Calculated properties

Task: estimate the MACE-MPA-0 (machine-learned potential) result for Ca<sub>5</sub>Bi<sub>2</sub>O<sub>2</sub> [P4/mmm].
Answer: elastic constant C44 32.16 GPa, highest zone-centre vibration of the computed cell 386.2 cm⁻¹, Poisson's ratio (Hill average) 0.235, longitudinal speed of sound in a polycrystal 4.156 km/s, transverse speed of sound in a polycrystal 2.447 km/s and elastic Debye temperature 275.8 K

Q: What does PET-OMAD-S (machine-learned potential) give for Cd<sub>2</sub>AgAu<sub>5</sub> [I4/mmm]?
A: The elastic constant C44 is 29.42 GPa, the highest zone-centre vibration of the computed cell is 158.2 cm⁻¹, the Poisson's ratio (Hill average) is 0.414, the longitudinal speed of sound in a polycrystal is 3.164 km/s, the transverse speed of sound in a polycrystal is 1.210 km/s and the elastic Debye temperature is 157.7 K.